DFT results

We ran r²SCAN on MnAl2 (space group Pnma) and found that its unscreened intraband plasma energy is 2.52 eV, its smallest eigenvalue of the unscreened plasma frequency tensor is 2.26 eV, its energy of the lowest plasmon mode is 17.34 eV, its solar absorptance of an opaque sample is 43 %, its daylight transmission at 10 nm thickness is 19 % and its width of the hyperbolic frequency range is 0.00 eV.
When CeO6Sr2U (space group #14) is calculated with r2SCAN+U shifted to the HSE06 gap, the E_onset (direct absorption, α = 1/μm) is 3.23 eV, the calculated absorption onset relative to the band gap is 0.41 eV, the E_onset (direct absorption, α = 10/μm) is 6.31 eV, the absorption coefficient at 589 nm from direct transitions is 0.00 per μm and the limiting efficiency of a 0.5-micrometre-thick solar cell based on the direct absorption spectrum is 1.4 %.
We ran r2SCAN+U on H3NiO7SY (space group #62) and found that its avg. Bader charge (Y) is 2.34 e, its avg. Bader charge (Ni) is 1.38 e, its avg. Bader charge (H) is 0.61 e, its avg. Bader charge (S) is 4.09 e and its avg. Bader charge (O) is -1.38 e.
We ran r²SCAN on AuBaZn3 (space group #107) and found that its nearest-neighbour spacing d(Zn–Zn) is 2.59 Å, its d_NN(Au–Zn) is 2.67 Å and its d_NN(Ba–Au) is 3.46 Å.